Within TM, a Ga-for-Co substitution in L21 SnCo2Mn (12.5% Ga doping) is found to have a density of states within about 0.4 eV of the Fermi level of 0.342 states/eV per atom, a spin polarisation near the Fermi level of 40.70 %, a net spin moment of the cell of 20.51 μB and a largest spin moment on one atom of 3.268 μB.
Al2Cu2NiRhHf2 in P-4m2, no. 115 was studied in r²SCAN+rVV10+SOC, where its density of states within about 0.4 eV of the Fermi level equals 0.483 states/eV per atom.
A neutral Ti-on-In antisite in In2Cu9Ti in C2/m, no. 12 (36-atom host supercell) was studied in r²SCAN+rVV10, where its density of states within about 0.4 eV of the Fermi level equals 0.550 states/eV per atom.
Within HSE, NiTi2 in Fd-3m, no. 227 is found to have a density of states within about 0.4 eV of the Fermi level of 0.444 states/eV per atom.
Y2Pt6P in C2/m was studied in SG4, where its density of states within about 0.4 eV of the Fermi level equals 0.383 states/eV per atom.
Sn substituting for Ti (site 1 of 4) in Ti4V3C3N4 in R3m (25% Sn) was studied in GGA-PBEsol, where its density of states within about 0.4 eV of the Fermi level equals 0.454 states/eV per atom.
A neutral Ti interstitial in HfTiAsP in P63mc (32-atom cell) was studied in HSE, where its density of states within about 0.4 eV of the Fermi level equals 0.260 states/eV per atom.
Within GGA-PBEsol, Ga4Pd3PtBa2 in C222, no. 21 is found to have a density of states within about 0.4 eV of the Fermi level of 0.533 states/eV per atom.
A neutral In-on-Mg antisite (site 2 of 2) in SrMg6In6 in C2/m (26-atom cell) was studied in r²SCAN+D3(BJ), where its density of states within about 0.4 eV of the Fermi level equals 0.341 states/eV per atom.
ScRhCoIn in F-43m was studied in GGA-PBEsol, where its density of states within about 0.4 eV of the Fermi level equals 0.460 states/eV per atom.
Within r²SCAN, a Sb-for-Ge substitution in AlPt7Ge2 in I4/mmm, no. 139 (1/6 substitution) is found to have a density of states within about 0.4 eV of the Fermi level of 0.384 states/eV per atom.
Within r²SCAN, a Sc-for-Ca substitution in Ni3NbCa2As4 in C222, no. 21 (1/6 substitution) is found to have a density of states within about 0.4 eV of the Fermi level of 0.474 states/eV per atom.